amorphous HfO2 with 6.7 OH/nm², reaction [C4H9S]* + GaMe3 → Me* + [C4H9S]GaMe2 (GaMe3 = trimethylgallium) at a full inhibitor layer of butanethiol (bound by BuSH + OH* → C4H9S* + H2O; 3.3 per nm²), less one molecule per cell,, surface cell area 1.19 nm²
functional: HSE06-D3(BJ)//r²SCAN+rVV10
remark: not checked against measurements; one patch of a glass that a learned potential made
reaction energy from the separated reactants to the separated products: 2.03 eV

bare Ru(0001), reaction Ru(EtCp)2 → C14H17Ru* + H* (by C-H scission; Ru(EtCp)2 = bis(ethylcyclopentadienyl)ruthenium) at a full inhibitor layer of chlorotrimethylsilane (bound by SiMe3Cl → SiC3H8Cl* + ½ H2; 2.5 per nm²), less one molecule per cell,, 1.57 nm² cell
functional: r²SCAN+rVV10
remark: the inhibitors move aside, over an unknown barrier
Bader atomic charge of the Ru atom taking part in the reaction, at the transition state: 0.08 e
Bader atomic charge of the C atom taking part in the reaction, at the transition state: -0.23 e
Bader atomic charge of the H atom taking part in the reaction, at the transition state: 0.01 e